DFT results

Within r2SCAN+rVV10, SrLaI2Br2 [C2/c] is found to have a calculated band gap of 0.00 eV.
Within HSE06, Cu1 Pb2 S5 U1 [Cmc2₁] is found to have a calculated band gap of 1.30 eV.
Within HSE06, Cr2 F2 Ge1 O4 [Pnma] is found to have a calculated band gap of 5.06 eV.
Within r2SCAN+rVV10, Cl6 Cs2 Ge1 Pb1 [Fm3̄m] is found to have a calculated band gap of 1.57 eV.
C24H36N2O6S2 [P-1] was studied in HSE06, where its calculated band gap equals 2.94 eV.
Ga2 Pt1 Sc2 [P4/mbm] was studied in r2SCAN, where its calculated band gap equals 0.00 eV.
Within r2SCAN, Y4AuGaO [Cmcm] is found to have a calculated band gap of 0.00 eV.
RbKZn2P2 [P-3m1] was studied in r2SCAN+rVV10, where its calculated band gap equals 1.20 eV.
Within HSE06, ordered LaAuSn₀.₅Si₀.₅ [P3m1] is found to have a calculated band gap of 0.00 eV.
Within HSE06, Cs2 F8 Pa1 Tl1 [I4̄m2] is found to have a calculated band gap of 5.38 eV.
BaCaCu2As2 [P-3m1] was studied in HSE06, where its calculated band gap equals 0.12 eV.
La2 O1 Se2 [Pnma] was studied in r2SCAN+rVV10, where its calculated band gap equals 2.11 eV.
Ni5 Si3 Sr1 [Cmcm] was studied in HSE06, where its calculated band gap equals 0.00 eV.
Ag1 Cl6 Na1 Re1 [P3̄1c] was studied in HSE06, where its calculated band gap equals 2.75 eV.
ordered InSe₀.₇₅S₀.₂₅ [Pmn2₁] was studied in HSE06, where its calculated band gap equals 1.21 eV.
SrLaMgTaO6 [Pc] was studied in HSE06, where its calculated band gap equals 5.83 eV.